Simulation summary

According to r2SCAN, a film of ErSi on AlN (0001) has an energy per unit interface area of 1.92 J/m². According to r2SCAN+rVV10, cubic Ir (111) on an A15 Nb3Te (111) substrate has a work of separation of 4.87 J/m², a shortest nearest-neighbor distance across the interface of 2.54 Å and a ΔΦ (Ir relative to Nb3Te) of 1.90 eV. At the r2SCAN+rVV10 with HSE06 band edges level, B2 TbMg (110)/rhombohedral TiNb3O6 (10-11) (remark: this method failed a lab check: a barrier's change between two metals on one substrate; 4f levels left out) shows a barrier height ΦBn of 0.39 eV and a barrier height ΦBp of 0.96 eV. According to r2SCAN, LuRu on an a-ZrO2 substrate (remark: a learned potential made the glass; this method failed a lab check: effective work function on HfO₂) has an EWF of 3.628 eV. At the r2SCAN level, a substitutional Tl impurity (Ge or Si site) at the Ge-on-Si(111) interface (1.95×10¹⁴ per cm²) shows an interfacial segregation energy (Si bulk reference) of -0.32 eV, an interfacial segregation energy (Ge bulk reference) of 0.05 eV and an E(impurity in Ge) − E(impurity in Si) of -0.37 eV. At the r2SCAN+rVV10 level, Pmmn Cu3Sn(100) on Immm Ti3B4(001) shows a work of separation of 3.08 J/m², a shortest nearest-neighbor distance across the interface of 2.18 Å and a ΔΦ (Cu3Sn relative to Ti3B4) of 0.91 eV. According to HSE06, Cl as an interstitial at the interface of NiSi(100) on Si(111) (1.3×10¹⁴ per cm²) (remark: another sort of site lies lower; the contact is strongly strained; a lone dopant may differ; an idealized interface; the same calculation in r2SCAN failed its lab check) has an interfacial segregation energy (Si bulk reference) of -1.44 eV, a segregation energy from bulk NiSi of -3.38 eV and an energy to move the dopant from the silicon interior to the NiSi interior of 1.94 eV. According to r2SCAN+rVV10, rutile IrO2 (100) on a tetragonal Ta2Ni (110) substrate has a work of separation of 6.25 J/m², a shortest nearest-neighbor distance across the interface of 1.90 Å and a ΔΦ (IrO2 relative to Ta2Ni) of 2.26 eV. According to r2SCAN with HSE06 band edges, a film of RhTe2 on AlGaN2 (0001) (remark: this method failed its lab check) has a barrier height ΦBn of 1.38 eV and a barrier height ΦBp of 2.80 eV. According to r2SCAN with HSE06 band edges, Pt3Sb on an a-Al2O3 substrate (remark: a learned potential made the glass; doubtful) has a barrier height ΦBp of 3.395 eV. At the r2SCAN+rVV10 with HSE06 band edges level, a film of tetragonal SrO2 (001) on cubic KTaO3 (100) shows a band offset VBM(SrO2) − VBM(KTaO3) of 0.33 eV and a band offset CBM(SrO2) − CBM(KTaO3) of 1.61 eV. At the r2SCAN+rVV10 with HSE06 band edges level, Fm-3m YSe(100) on P3121 Te(10-10) (remark: this method failed a lab check: a barrier's change between two metals on one substrate) shows a barrier height ΦBn of 0.23 eV and a barrier height ΦBp of 0.18 eV. According to r2SCAN, largely disordered SrTi on an a-ZrO2 substrate (remark: a learned potential made the glass; this method failed its lab check) has an EWF of 3.590 eV. According to r2SCAN+rVV10, TiSi (210) covered by Ir (111) (remark: this method failed its lab check) has a work of separation of 4.72 J/m², an effective work of adhesion min(W_sep, 2γ_metal) of 4.72 J/m² and a Young's contact angle of 51 °. According to r2SCAN with HSE06 band edges, a film of TiAl2 on CdZnTe2 (001) (remark: this method failed its lab check) has a barrier height ΦBn of 0.68 eV and a barrier height ΦBp of 0.80 eV. According to r2SCAN+rVV10, hexagonal CdS (11-20) on an orthorhombic InSbS3 (001) substrate has a work of separation of 0.20 J/m², a shortest nearest-neighbor distance across the interface of 2.84 Å and an interface dipole (ID) of 0.16 eV. According to r2SCAN with HSE06 band edges, Zr5Ge3 on AlN(0001) (remark: this method failed its lab check) has a barrier height ΦBn of 1.91 eV and a barrier height ΦBp of 3.70 eV. At the r2SCAN with HSE06 band edges level, TaN on CdS(10-10) (remark: this method failed a lab check: a barrier's change between two contacts on one III–V crystal; this method failed a lab check: a barrier's change between two nitrides or other such compounds on Si or Ge) shows a barrier height ΦBn of 0.20 eV and a barrier height ΦBp of 1.97 eV. At the r2SCAN+rVV10 level, body-centered tetragonal In (101) on a cubic CaS (100) substrate shows a shortest nearest-neighbor distance across the interface of 2.94 Å and an interface dipole (ID) of 1.01 eV. According to r2SCAN with HSE06 band edges, a film of Ru2Si on AlGaAs2 (110) (remark: this method failed a lab check: a barrier's change between two contacts on one III–V crystal; this method failed a lab check: a barrier's change between two nitrides or other such compounds on Si or Ge) has a barrier height ΦBn of 0.59 eV and a barrier height ΦBp of 1.15 eV. At the r2SCAN+rVV10 level, P63/mmc Ti3Al(0001) on R-3m Sb2Te2Se(0001) shows a shortest nearest-neighbor distance across the interface of 2.66 Å and an interface dipole (ID) of 0.24 eV. According to r2SCAN+rVV10 with HSE06 band edges, a vertical MoSi2N4/MoSSe heterostructure of monolayers has a band offset CBM(MoSi2N4) − CBM(MoSSe) of 0.019 eV. At the r2SCAN+rVV10 level, P-4m2 AlInAs2(001) [zincblende (100)] on Fm-3m PbS(100) shows a work of separation of 0.76 J/m², a shortest nearest-neighbor distance across the interface of 2.77 Å and an interface dipole (ID) of 0.48 eV. According to r2SCAN+rVV10 with HSE06 band edges, a film of tetragonal AgAuF4 (110) on trigonal Si3N4 (10-10) has a band offset VBM(AgAuF4) − VBM(Si3N4) of 0.12 eV and a band offset CBM(AgAuF4) − CBM(Si3N4) of -3.73 eV.